Simulation summary

Within PBEsol, B interstitial transport along the (113) twin in C54-structured TiSi2 (taking a as the shortest and c as the longest cell axis) (remark: not checked against measurements) is found to have a defect segregation energy, E_seg, from the TiSi2 bulk to the boundary (negative for attraction) of -0.85 eV.

Within ωB97X-D3(BJ), the reactant complex of the gas-phase oxygen transfer CoCl2 + N2O → CoOCl2 + N2 (quartet) is found to have a ΔS(298 K, 1 bar) relative to separated reactants of -110.6 J/(mol K), a sum of Hirshfeld atomic charges Σq over the fragment from reactant 1 of -0.15 e and a net spin population on the first reactant fragment of 2.96.

Within r²SCAN on HSE06 geometries, Bi_Ti in anatase titanium dioxide in I4_1/amd (charge 0, spin 1/2, about D2d symmetry, nucleus: O with 2 Ti at 1.89 to 1.96 Å and 1 Bi at 2.11 Å, 2.11 Å from the atom with the most spin, mean of 4 alike) (remark: this charge is never the stable one; in a test radical the isotropic part was over 25% off the all-electron value) is found to have an isotropic ¹⁷O HFCC of -57.3 MHz and a ¹⁷O dipolar hyperfine coupling T (A∥ = a_iso + 2T) of -12.5 MHz.

Within r²SCAN+rVV10, the reaction Mg-O + HF → Mg-F + H-O of one molecule with one Mg-O bond in amorphous CaMgSi2O6 (at one 1.97 Å bond picked as typical, with the attacked Mg bonded to 4 O, and the leaving O to 1 Si and 2 Mg at angles of 112° and 125° to the bond) (remark: this method missed its lab check on reaction energies; a learned potential made the glass; other bonds change too; the search is unsure in glasses with a metal; the molecule falls apart with no barrier; the attacked bond doesn't fully break) is found to have a ΔE_rxn (vs. free molecule + empty glass, negative = favourable) of -0.41 eV.